Computed values

* monoclinic Br2 Ca4 P1 Sb1 (space group P2/m, no. 10): r2SCAN V/N 29.6 Å^3/atom
* ReIn (space group P6/mmm): LAK DOS near EF (about ±0.2 eV) 0.332 states/eV per atom
* monoclinic Al2 Ni1 S4 (space group C2/m, no. 12): rVV10 ΔHf -0.96 eV/atom
* monoclinic CH5NO2 (space group Pc, no. 7), pressure: 1 GPa: HSE06+D3(BJ) computed lowest direct band-gap energy E_dir 6.632 eV
* MnIr2 (space group Cmmm), +3.6% uniaxial strain along [010]: PBEsol (remark: without LO-TO splitting) highest optical phonon frequency at Γ 249 cm^-1
* HgCd3STe3 (space group Amm2): r2SCAN+rVV10 V/N 32.1 Å^3/atom
* trigonal magnesium orthotitanate (Mg2TiO4) (space group P-3m1, no. 164), under +4.5% shear between [1-100] and [0001]: MACE-MPA-0 (machine-learned potential) E(ε) − E(0) 2.760 meV/atom, shear stress component 1.727 GPa
* Ca4Cl5F3 (space group Pm): r2SCAN (remark: doubtful) hole effective mass (harmonic mean over directions) 4.225 mₑ
* monoclinic Al3 As1 P1 Sb1 (space group Cm, no. 8), under +4.5% shear between [010] and [001]: TPSSh computed band gap 1.12 eV
* tetragonal Cu1 K1 Na4 O2 Se1 (space group P4/mmm, no. 123): MACE-MPA-0 (machine-learned potential) bulk modulus 32 GPa
* hexagonal Hf2 N2 Se1 (space group P6_3/mmc, no. 194), under biaxial strain of -0.75% in the (0001) plane: HSE06 strain perpendicular to the (0001) plane 0.528 %
* tetragonal Au1 In1 Ni2 Sn2 (space group P-4m2, no. 115), with the lattice vectors of Cu2InAuSn2: SevenNet-l3i5 (machine-learned potential) (remark: without LO-TO splitting) highest optical phonon frequency at Γ 155 cm^-1